At the optB88-vdW//rev-vdW-DF2 level, the reaction Ru(C6H6)(chd)* + O* → Ru(cyclo[CCHCHCHCHCH])(chd)* + OH* on Ru(0001) precovered with 5.0 O per nm² (1.59 nm² cell, chd: 1,3-cyclohexadiene) (remark: the same calculation in rev-vdW-DF2 missed its lab check on clean surfaces' barriers; the barrier may be too high, as the path starts above the reactants' lowest state; a lower path, on which other bonds change too, may exist; the clean surface's cell may differ in width) shows an energy of the transition state less that on the clean surface, both relative to the gas of 0.83 eV.
According to r2SCAN+rVV10//rev-vdW-DF2, the elementary step Al(C2H5)3* → Al(C2H5)2* + C2H5* over the Al termination of θ-CuAl2(001) in the presence of 4.1 preadsorbed C2H5 species per nm² (slab cell with a surface area of 1.46 nm²) (remark: the same calculation in rev-vdW-DF2 missed its lab check on clean surfaces' barriers; the layer rearranges into a higher form than its reference, and a lower one may exist; getting through the layer probably has a higher barrier; it binds differently on the clean surface) has an energy of the transition state less that on the clean surface, both relative to the gas of 0.94 eV.
At the RPBE//rev-vdW-DF2 level, splitting of chemisorbed HBr into bromine and hydrogen adatoms on Mo(110) pre-covered by bromine at 6.2 atoms/nm² (slab cell with a surface area of 1.12 nm²) (remark: the saddle is mainly another motion than the bond's breaking; the clean surface's value is doubtful) shows an energy of the transition state less that on the clean surface, both relative to the gas of 0.24 eV.
According to RPBE//rev-vdW-DF2, the transfer of one hydrogen atom from HCOOH* to the surface, leaving HCOO*, on Rh(111) initially covered with 1.9 Cp rings/nm² (slab cell with a surface area of 1.57 nm²) (remark: the clean surface's cell may differ in width) has an energy of the transition state less that on the clean surface, both relative to the gas of -0.03 eV.